We ran r2SCAN+rVV10 on a surface Ru atom (bonded to H and 9 Ru, and to C of the adsorbate; level with the adsorbate-free surface's top heavy atom; one of 2 alike) beside intact adsorbed Hf(MeCp)2Me(OMe) on clean (0001) surface of ruthenium (surface coverage 0.63 nm⁻²) (remark: partly dissociated, with a bond stretched by over 18%; at best metastable, as a reacted form is lower) and found that its length of the Ru–H bond is 2.01 Å, its shortest Ru–Ru bond length is 2.59 Å, its length of the longest ruthenium–ruthenium bond is 2.75 Å and its d(Ru–C_ads) is 2.61 Å.